Simulation summary

Task: estimate the HSE06 + SOC result for electrons in the conduction band of Zn₂Ta₂O₇ (space group C2/c, no. 15).
Answer: 300 K Seebeck coefficient when doped to 1e+18 carriers per cubic centimeter -584 uV/K, 300 K Seebeck coefficient when doped to 1e+19 carriers per cubic centimeter -387 uV/K, 300 K Seebeck coefficient when doped to 1e+20 carriers per cubic centimeter -197 uV/K and 300 K Seebeck coefficient when doped to 1e+21 carriers per cubic centimeter -51 uV/K

Task: estimate the r²SCAN + SOC result for electrons in the conduction band of BaMg₅Sb₄ (space group P-3m1, no. 164) (remark: The undoped crystal's own electrons and holes change the coefficient by 10 μV/K or more up to 10¹⁸ per cm³ at 600 K and up to 10¹⁹ at 900 K, and the second set's often at heavier doping and lower temperature too. Those values hang on the gap, and on giving electrons and holes the same relaxation time. r2SCAN usually makes a gap too narrow. HSE06 gives these bands a gap of 0.65 eV).
Answer: 300 K Seebeck coefficient when doped to 1e+18 carriers per cubic centimeter -483 uV/K, 300 K Seebeck coefficient when doped to 1e+19 carriers per cubic centimeter -288 uV/K, 300 K Seebeck coefficient when doped to 1e+20 carriers per cubic centimeter -118 uV/K and 300 K Seebeck coefficient when doped to 1e+21 carriers per cubic centimeter -29 uV/K

Q: What does HSE06 + SOC give for holes in InCl (space group Cmcm, no. 63)?
A: The 300 K Seebeck coefficient when doped to 1e+18 carriers per cubic centimeter is 453 uV/K, the 300 K Seebeck coefficient when doped to 1e+19 carriers per cubic centimeter is 260 uV/K, the 300 K Seebeck coefficient when doped to 1e+20 carriers per cubic centimeter is 98 uV/K and the 300 K Seebeck coefficient when doped to 1e+21 carriers per cubic centimeter is 13 uV/K.

Q: What does HSE06 + SOC give for holes in MgRuSn4 (space group I4/mcm)?
A: The 300 K Seebeck coefficient when doped to 1e+18 carriers per cubic centimeter is 6 uV/K, the 300 K Seebeck coefficient when doped to 1e+19 carriers per cubic centimeter is 7 uV/K, the 300 K Seebeck coefficient when doped to 1e+20 carriers per cubic centimeter is 9 uV/K and the 300 K Seebeck coefficient when doped to 1e+21 carriers per cubic centimeter is 3 uV/K.

Q: What does r²SCAN + SOC give for holes in ZnAl₂Te₄ (space group I-4, no. 82)?
A: The 300 K Seebeck coefficient when doped to 1e+18 carriers per cubic centimeter is 490 uV/K, the 300 K Seebeck coefficient when doped to 1e+19 carriers per cubic centimeter is 300 uV/K, the 300 K Seebeck coefficient when doped to 1e+20 carriers per cubic centimeter is 136 uV/K and the 300 K Seebeck coefficient when doped to 1e+21 carriers per cubic centimeter is 44 uV/K.

Q: What does r²SCAN + SOC give for electrons in the conduction band of AgCuZnGeTe₄ (space group I-4, no. 82) (remark: The undoped crystal's own electrons and holes change the coefficient by 10 μV/K or more up to 10²⁰ per cm³ at 300 K, up to 10²⁰ at 600 K and up to 10²⁰ at 900 K, and the second set's often at heavier doping and lower temperature too. Those values hang on the overlap, and on giving electrons and holes the same relaxation time. r2SCAN can close a real gap. HSE06 gives these bands a gap of 0.19 eV)?
A: The 300 K Seebeck coefficient when doped to 1e+18 carriers per cubic centimeter is -7 uV/K, the 300 K Seebeck coefficient when doped to 1e+19 carriers per cubic centimeter is -9 uV/K, the 300 K Seebeck coefficient when doped to 1e+20 carriers per cubic centimeter is -30 uV/K and the 300 K Seebeck coefficient when doped to 1e+21 carriers per cubic centimeter is -26 uV/K.

Q: What does HSE06 + SOC give for electrons in BaCa2MgSi2O8 (space group P-3m1)?
A: The 300 K Seebeck coefficient when doped to 1e+18 carriers per cubic centimeter is -384 uV/K, the 300 K Seebeck coefficient when doped to 1e+19 carriers per cubic centimeter is -196 uV/K and the 300 K Seebeck coefficient when doped to 1e+20 carriers per cubic centimeter is -60 uV/K.

Q: What does HSE06 + SOC give for electrons in the conduction band of Cs₂S₂O₈ (space group P2₁/c, no. 14) (remark: The electrons are so heavy that they may hop rather than move in bands, which the calculation assumes)?
A: The 300 K Seebeck coefficient when doped to 1e+18 carriers per cubic centimeter is -770 uV/K, the 300 K Seebeck coefficient when doped to 1e+19 carriers per cubic centimeter is -571 uV/K, the 300 K Seebeck coefficient when doped to 1e+20 carriers per cubic centimeter is -372 uV/K and the 300 K Seebeck coefficient when doped to 1e+21 carriers per cubic centimeter is -167 uV/K.

Q: What does HSE06 + SOC give for electrons in Li8PbO6 (space group R-3)?
A: The 300 K Seebeck coefficient when doped to 1e+18 carriers per cubic centimeter is -448 uV/K, the 300 K Seebeck coefficient when doped to 1e+19 carriers per cubic centimeter is -254 uV/K, the 300 K Seebeck coefficient when doped to 1e+20 carriers per cubic centimeter is -94 uV/K and the 300 K Seebeck coefficient when doped to 1e+21 carriers per cubic centimeter is -23 uV/K.

Task: estimate the r²SCAN + SOC result for electrons in the conduction band of ordered Mg₀.₈Cd₀.₂Te (space group P3m1, no. 156).
Answer: 300 K Seebeck coefficient when doped to 1e+18 carriers per cubic centimeter -302 uV/K, 300 K Seebeck coefficient when doped to 1e+19 carriers per cubic centimeter -111 uV/K and 300 K Seebeck coefficient when doped to 1e+20 carriers per cubic centimeter -21 uV/K

Q: What does r²SCAN + SOC give for holes in La₃RhO₆ (space group R-3, no. 148) (remark: The undoped crystal's own electrons and holes change the coefficient by 10 μV/K or more up to 10¹⁸ per cm³ at 900 K, and the second set's often at heavier doping and lower temperature too. Those values hang on the gap, and on giving electrons and holes the same relaxation time. r2SCAN usually makes a gap too narrow. HSE06 gives these bands a gap of 3.23 eV; The holes are so heavy that they may hop rather than move in bands, which the calculation assumes)?
A: The 300 K Seebeck coefficient when doped to 1e+18 carriers per cubic centimeter is 753 uV/K, the 300 K Seebeck coefficient when doped to 1e+19 carriers per cubic centimeter is 555 uV/K, the 300 K Seebeck coefficient when doped to 1e+20 carriers per cubic centimeter is 356 uV/K and the 300 K Seebeck coefficient when doped to 1e+21 carriers per cubic centimeter is 150 uV/K.

Task: estimate the HSE06 + SOC result for holes in PbSnTe₂ (space group R-3m, no. 166).
Answer: 300 K Seebeck coefficient when doped to 1e+18 carriers per cubic centimeter 191 uV/K, 300 K Seebeck coefficient when doped to 1e+19 carriers per cubic centimeter 103 uV/K, 300 K Seebeck coefficient when doped to 1e+20 carriers per cubic centimeter 103 uV/K and 300 K Seebeck coefficient when doped to 1e+21 carriers per cubic centimeter 41 uV/K